First-principles data

Si (Fd-3m, no. 227), N interstitial at the 90° Shockley partial dislocation, Burgers vector 1/6⟨112⟩, line along ⟨110⟩, glide plane (111), core structure: glide set, with the double-period reconstruction, one defect per 15.4 Å of line by HSE06 on r2SCAN geometries (remark: not checked against measurements) -> equilibrium charge state q at the dislocation core for E_F = E_VBM + E_g/2 0.00 e, thermodynamically stable defect charge state in bulk, midgap Fermi level 0.00 e, charge transition level ε(+1/0) at the dislocation core, relative to the bulk VBM 0.48 eV, bulk defect level (+1/0) above E_v 0.52 eV, bulk defect level (0/-1) above E_v 0.87 eV